Simulation summary

Within r²SCAN, NbO2 (niobium oxide) (space group I4_1/amd) is found to have an E_f of -2.72 eV per atom. In experiments on NbO2 (I41/a), the formation enthalpy is -794 kJ/mol.
Within r2SCAN+U, SrMg30FeO32 (strontium magnesium iron oxide) (space group P4/mmm) is found to have an E_f of -2.95 eV per atom.